Tl$_2$PtBr$_4$Cl$_2$ [I4/mmm, No. 139] was studied in PBEsol (remark: doubtful), where its hole effective mass m$_h$* harmonically averaged over directions equals 0.968 m₀.